First-principles data

An In atom (bonded to 5 O; 2.70 Å from the defect) at an O vacancy (charge +2; the missing O was bonded to 4 In; nearest metals In at 2.3 Å, In at 2.7 Å, In at 2.7 Å, In at 2.9 Å and In at 3.5 Å) in amorphous In-Zn mixed oxide with a molar In-to-Zn ratio of 5:1 was studied in r²SCAN (remark: such values missed their lab check, which had only other elements; a learned potential made the glass; includes a lasting rearrangement of the glass), where its QCC C_Q for In-115 equals 417 MHz and its quadrupolar asymmetry parameter η<sub>Q</sub> equals 0.44. An In atom (bonded to 5 O and 1 H; to 6 O without the defect; 2.36 Å from the defect) at an O vacancy holding one H (charge -1; as H on metal; the missing O was bonded to 2 In and 1 Ga; nearest metals Ga at 1.6 Å, In at 2.4 Å, In at 2.5 Å, Ga at 3.2 Å and Ga at 3.4 Å) in amorphous In-Ga oxide (In:Ga = 1:2) was studied in LAK on r²SCAN geometries (remark: such values missed their lab check, which had only other elements; a learned potential made the glass; metals trap two of the electrons, and in HSE06 such forms are almost never as stable as charge +1; includes a lasting rearrangement of the glass), where its QCC C_Q for In-115 equals 384 MHz. Within r²SCAN with semicore states, an In atom (bonded to 5 O at 2.07 to 2.21 Å) in amorphous In-Ga mixed oxide with a molar In-to-Ga ratio of 1:1 (sample 7, generated by quenching, no defect introduced) (remark: such values missed their lab check, which had only other elements; a learned potential made the glass) is found to have a QCC C_Q for In-115 of 199 MHz. An In atom (bonded to 5 O at 2.04 to 2.19 Å) in non-crystalline In<sub>2</sub>O<sub>3</sub> (sample 7, generated by quenching, no defect introduced) was studied in LAK on r²SCAN geometries (remark: such values missed their lab check, which had only other elements; a learned potential made the glass), where its QCC C_Q for In-115 equals 174 MHz.